We ran PW6B95-D3(BJ)//ωB97X-D3(BJ) on the gas-phase silylation Cu(P(CH3)3)(acac) + Si2H6 → Cu(P(CH3)3)(SiH3) + SiH3OC(CH3)(CHC(CH3)(O)) (acac: acetylacetonate) (remark: not checked against measurements) and found that its reaction enthalpy at 298 K is 38.7 kJ/mol.